Calculated properties

orthorhombic ScHfMo₂Ga₂ (Amm2), ε_[010] = -1.5%, uniaxial / PET-OMAD-S (machine-learned potential) / atomic volume: 17.0 A^3/atom
WTi3Si4 (Pm), -1% uniaxial strain along [100] / PBEsol / cell length a: 4.873 Å / lattice constant b: 3.667 Å / unit-cell parameter c: 6.356 Å / density: 6.429 g/cc / mean nearest-neighbor separation: 2.447 Å / minimum distance from Si to its nearest neighbors: 2.383 Å
trigonal HgZnS₂ (P3m1), ε_[112̄0] = -1.5%, uniaxial / HSE06@PBE / theoretical direct band gap: 1.411 eV
C, sheet / TPSS (remark: doubtful) / vacuum work function: 4.14 eV